DFT results

| compound | space group | system | theory | remark | result |
|---|---|---|---|---|---|
| PtTe | R-3m | sheet, 3 layers | rev-vdW-DF2 | - | N(E) within ~0.2 eV of EF 0.485 states/eV per atom |
| VGe2Sb | R3m | (11-20) surface, 5.5 Å film | LDA | - | N(E) within ~0.2 eV of EF 0.472 states/eV per atom |
| AgAu | P4/mmm, #123 | (101) facet, 7.0 Å film | GGA-PBEsol | - | N(E) within ~0.2 eV of EF 0.271 states/eV per atom |
| RuAl2 | P-3m1 | (10-10) surface, 14.8 Å film | GGA-PBE | doubtful | N(E) within ~0.2 eV of EF 0.589 states/eV per atom |
| HfTi3 | P4/mmm, #123 | (110) facet, 6.4 Å film | GGA-PBE | - | N(E) within ~0.2 eV of EF 2.160 states/eV per atom |
| WMo | Cmmm, #65 | (010) facet, 11.2 Å film | GGA-PBE | doubtful | N(E) within ~0.2 eV of EF 0.748 states/eV per atom |
| PbBi | P4/mmm, #123 | - | GGA-PBEsol | - | N(E) within ~0.2 eV of EF 0.518 states/eV per atom; ⟨vF⟩ 11.47 10⁵ m/s |
| rock-salt TiN | Fm-3m | (001) surface, 10.5 Å film | r²SCAN | - | N(E) within ~0.2 eV of EF 0.404 states/eV per atom |
| TiPtNiAl3 | Amm2, #38 | (010) facet, 3.9 Å film | r²SCAN | - | N(E) within ~0.2 eV of EF 0.685 states/eV per atom |
| MgAg3 | - | (111) thin film, about 9 Å thick | RPBE | doubtful | N(E) within ~0.2 eV of EF 0.450 states/eV per atom |
| CuIn4 | Ccce, #68 | (110) facet, 5.5 Å film | GGA-PBEsol | doubtful | N(E) within ~0.2 eV of EF 0.539 states/eV per atom |
| IrCuAl2 | P4/mmm, #123 | (110) facet, 8.4 Å film | GGA-PBE | doubtful | N(E) within ~0.2 eV of EF 0.413 states/eV per atom |